First-principles data

Task: estimate the HSE03 result for a (110)-oriented surface of β-BaZrF6 (12.6 Å film).
Answer: EA 1.4 eV

Q: What does HSE give for the (11-20) surface of SrCaCu2P2 (space group P-3m1) (8.0 Å film)?
A: The EA is 2.4 eV.